First-principles data

P_Al at the Σ5 (310)[001] STGB of CsCl-type RhAl (replacing aluminum 1.3 Å from the grain-boundary plane, one solute atom for every 0.84 nm²) was studied in r2SCAN meta-GGA (remark: not checked against measurements), where its E_seg relative to a substitutional site in bulk RhAl (negative if bound) equals -1.47 eV.